We ran PBEsol on orthorhombic SnPbSi$_4$Ge$_6$ [Pmm2] (superlattice, 1/1 stacking) and found that its mean distance from Pb to its 4 nearest neighbours is 2.679 Å.